First-principles data

[PET-OMat-S (machine-learned potential)] ZnCd₃S₂Te₂ (R3m): volume = 29.4 Å³ per atom
[DFT-HSE06] SiPtO₄ (I4₁md): calculated smallest direct gap = 3.191 eV
[DFT-PBEsol] AgTi (Pmma) (remark: without LO-TO splitting): highest zone-center phonon = 232 cm⁻¹
[DFT-HSE06] GaNiMo₂ (F-43m): formation energy = 0.11 eV per atom
[DFT (LDA)] AgCdZr₆ (Pm-3): volume = 20.3 Å³ per atom
[optB86b-vdW] NbS2 (P63/mmc), on the lattice of NbSe2: density of states within about 0.4 eV of the Fermi level = 0.662 states/eV per atom
[DFT-r2SCAN] Ge₄SnSSe₄ (R3m), [1-100] axis strained uniaxially by +0.75%: calculated band gap = 0.40 eV
[DFT-r2SCAN] MoHf₂SiC₄ (P3m1) (remark: without LO-TO splitting): highest zone-center phonon = 782 cm⁻¹
[BEEF-vdW] YCdCsF₆ (P312): volume = 23.1 Å³ per atom
[r2SCAN+rVV10] Pb₅STe₄ (R-3m) (remark: doubtful: it includes the strain energy of another functional's geometry): formation energy = -0.53 eV per atom
[rVV10] Bi₂Cu₂O₂SSe (P4mm): formation energy = -0.75 eV per atom
[DFT-r2SCAN] SnAg₂Mg (P4/mmm): density of states within about 0.2 eV of the Fermi level = 0.302 states/eV per atom, Drude plasma energy (mean over directions) = 7.722 eV, Drude plasma energy (in the basal plane) = 7.507 eV, Drude plasma energy (along c) = 8.136 eV, resistivity times mean free path, ρλ (mean over directions) = 10.70 10⁻¹⁶ Ω m², resistivity times mean free path, ρλ (in the basal plane) = 11.10 10⁻¹⁶ Ω m²
[DFT-PBEsol] Ga₅AlN₆ (R3): volume = 11.2 Å³ per atom
[B1WC] Ba₃OS₂ (P-3m1), [1-100] axis strained uniaxially by +2.4%: calculated smallest direct gap = 3.179 eV
[DFT-r2SCAN] PtIr (P4/nmm): volume = 14.8 Å³ per atom
[evGW@r2SCAN] PtBaSeO₆ (P312): calculated smallest direct gap = 4.846 eV